First-principles data

Q: What does AM05 give for Mn₃Sn (P6₃/mmc) (remark: in its own antiferromagnetic order)?
A: The net moment is 0.0 μB/atom.

Q: What does DFT-LDA give for cobalt antimonate (P4₂/mnm) (remark: in its own antiferromagnetic order)?
A: The net moment is 0.0 μB/atom.

Q: What does optB86b-vdW give for Sr2Co2O5 (Ima2)?
A: The net moment is 0.1 μB/atom.

Q: What does LAK give for Li₂EuGeS₄ (I4̄2m)?
A: The net moment is 0.9 μB/atom.